Calculated properties

| crystal | system | theory | remark | adsorption energy, defined as E(adsorbate/surface) − E(surface) − E(free adsorbate) [eV] | adsorption energy per half O2 molecule consumed, free O2 as reference [eV] |
|---|---|---|---|---|---|
| atomic O adsorbed on hydroxylated β-Ga2O3(010), with 5.8 terminal OH and 5.8 bridging OH per nm² | coverage 0.73 per nm² | rev-vdW-DF2//r²SCAN+rVV10 | not checked against measurements; at best metastable, as a reacted form is lower in r2SCAN+rVV10; a bond of the surface opens | -2.08 | 1.00 |